First-principles data

KScTe2 [R-3m] / r²SCAN+rVV10 / computed bandgap: 1.08 eV